First-principles data

Calculations on V4ZnC2S (space group P-6m2) with SevenNet-0 (machine-learned potential) (remark: without LO-TO splitting) yield a highest optical phonon frequency at Γ of 520 cm-1.
Calculations on CoZnSi (space group P2$_1$/m) with r²SCAN (remark: without LO-TO splitting) yield a highest optical phonon frequency at Γ of 459 cm-1.